Computed values

Compound; System; Method; Remark; Interaction energy (0.2 Å apart) [eV]; Interaction energy (0.25 Å apart) [eV]; Interaction energy (0.3 Å apart) [eV]; Interaction energy (0.35 Å apart) [eV]; Interaction energy (0.4 Å apart) [eV]; Interaction energy (0.45 Å apart) [eV]
an isolated pair of neutral Ti atoms; lowest electronic state found, relative to the separate atoms; scalar-relativistic ωB97M-V; not checked against measurements; 9223.9; 5771.1; 3765.2; 2531.2; 1759.1; 1267.1